DFT results

[optB86b-vdW on r2SCAN geometries] Ti2AlC (P63/mmc), Li on Al's site (remark: not checked against measurements; a structure wasn't relaxed in its final electronic state): defect formation energy of dissolved Li, chemical potentials fixed by bulk Li and bulk Al = 1.82 eV
[optB86b-vdW on r2SCAN geometries] OsAl (Pm-3m, cubic), Ag atom occupying an Os lattice site (AgOs) (remark: not checked against measurements): defect formation energy of dissolved Ag, chemical potentials fixed by bulk Ag and bulk Os = 0.46 eV
[RPBE on r2SCAN geometries] PtAl2 (Fm-3m), Si on Al's site, rich limits set by the pure elements or spontaneous vacancies, ignoring other compounds (remark: not checked against measurements): defect formation energy of dissolved Si, Pt-rich chemical potentials, bulk Si reference = -0.86 eV, defect formation energy of dissolved Si, Al-rich chemical potentials, bulk Si reference = 0.46 eV
[DFT (r2SCAN)] MoP (P-6m2), Sc on Mo's site (remark: not checked against measurements): defect formation energy of dissolved Sc, chemical potentials fixed by bulk Sc and bulk Mo = -0.67 eV
[r2SCAN+rVV10 on rescaled r2SCAN geometries] TiTaN2 (I41/amd), interstitial F, most stable site, F taken from F2 gas (remark: not checked against measurements; the real crystal is probably full of vacancies, unlike this ideal one): E_sol (no ZPE) = 1.14 eV, solution energy including r2SCAN zero-point energy = 1.18 eV
[PBEsol on r2SCAN geometries] Nb4N3 (I4/mmm, tetragonal), Cd atom occupying a Nb lattice site (CdNb), the lowest of the inequivalent sites (remark: not checked against measurements): defect formation energy of dissolved Cd, chemical potentials fixed by bulk Cd and bulk Nb = 3.57 eV
[PBEsol on r2SCAN geometries] IrSi (Pnma), La on Ir's site, rich limits set by the pure elements or spontaneous vacancies, ignoring other compounds (remark: not checked against measurements): defect formation energy of dissolved La, Ir-rich chemical potentials, bulk La reference = 3.08 eV, defect formation energy of dissolved La, Si-rich chemical potentials, bulk La reference = 1.62 eV
[r2SCAN on r2SCAN+rVV10 geometries] amorphous-phase GeSe2, one Xe atom, at one cell's lowest site, centred 3.24 Å from the nearest atom of the undisturbed glass, closest contact Xe to Se 3.78 Å (remark: not checked against measurements; a learned potential made the glass): gas insertion energy E_ins (w.r.t. the free gas, negative for binding) = 0.18 eV